The (100) surface of BaSrSi in Pnma (8.4 Å film) was studied in PET-OMat-S+D3(BJ) (machine-learned potential), where its surface energy γ equals 0.60 J/m^2.